With r2SCAN meta-GGA, we obtain for Ti3Si (No. 59) a spectral reflectance R(λ) at 450 nm of 51 %, a spectral reflectance R(λ) at 550 nm of 55 %, a spectral reflectance R(λ) at 633 nm of 56 % and a spectral reflectance R(λ) at 650 nm of 56 %.

Calculations on Au12Pd5Ba2 (No. 166) with r2SCAN meta-GGA yield a spectral reflectance R(λ) at 450 nm of 49 %, a spectral reflectance R(λ) at 550 nm of 51 %, a spectral reflectance R(λ) at 633 nm of 52 % and a spectral reflectance R(λ) at 650 nm of 53 %.

Calculations on Al3CuSc3Ge2 (No. 189) with r2SCAN meta-GGA yield a spectral reflectance R(λ) at 450 nm of 51 %, a spectral reflectance R(λ) at 550 nm of 55 %, a spectral reflectance R(λ) at 633 nm of 56 % and a spectral reflectance R(λ) at 650 nm of 56 %.

Calculations on Ba2CaAu4Sn3 (P-4m2) with r2SCAN meta-GGA yield a spectral reflectance R(λ) at 450 nm of 50 %, a spectral reflectance R(λ) at 550 nm of 55 %, a spectral reflectance R(λ) at 633 nm of 54 % and a spectral reflectance R(λ) at 650 nm of 54 %.

With r2SCAN meta-GGA, we obtain for Cu2Ni (No. 63) a spectral reflectance R(λ) at 450 nm of 59 %, a spectral reflectance R(λ) at 550 nm of 63 %, a spectral reflectance R(λ) at 633 nm of 63 % and a spectral reflectance R(λ) at 650 nm of 64 %.

With r2SCAN meta-GGA, we obtain for PdNiZr (No. 12) a spectral reflectance R(λ) at 450 nm of 47 %, a spectral reflectance R(λ) at 550 nm of 42 %, a spectral reflectance R(λ) at 633 nm of 42 % and a spectral reflectance R(λ) at 650 nm of 42 %.

With r2SCAN meta-GGA, we obtain for Al2AgPd (No. 123) a spectral reflectance R(λ) at 450 nm of 56 %, a spectral reflectance R(λ) at 550 nm of 56 %, a spectral reflectance R(λ) at 633 nm of 54 % and a spectral reflectance R(λ) at 650 nm of 53 %.

Calculations on Rh9La2B6 (No. 191) with r2SCAN meta-GGA yield a spectral reflectance R(λ) at 450 nm of 39 %, a spectral reflectance R(λ) at 550 nm of 45 %, a spectral reflectance R(λ) at 633 nm of 50 % and a spectral reflectance R(λ) at 650 nm of 51 %.

With r2SCAN meta-GGA, we obtain for Ga2Zr3 (No. 127) a spectral reflectance R(λ) at 450 nm of 40 %, a spectral reflectance R(λ) at 550 nm of 42 %, a spectral reflectance R(λ) at 633 nm of 42 % and a spectral reflectance R(λ) at 650 nm of 43 %.

Calculations on Hf2Ni2Sn (Cmmm) with r2SCAN meta-GGA yield a spectral reflectance R(λ) at 450 nm of 48 %, a spectral reflectance R(λ) at 550 nm of 46 %, a spectral reflectance R(λ) at 633 nm of 44 % and a spectral reflectance R(λ) at 650 nm of 45 %.

Calculations on Hf5Sc3P8 (No. 166) with r2SCAN meta-GGA yield a spectral reflectance R(λ) at 450 nm of 37 %, a spectral reflectance R(λ) at 550 nm of 34 %, a spectral reflectance R(λ) at 633 nm of 31 % and a spectral reflectance R(λ) at 650 nm of 31 %.

Calculations on Pt3Mg3Y2La (No. 38) with r2SCAN meta-GGA yield a spectral reflectance R(λ) at 450 nm of 47 %, a spectral reflectance R(λ) at 550 nm of 58 %, a spectral reflectance R(λ) at 633 nm of 56 % and a spectral reflectance R(λ) at 650 nm of 55 %.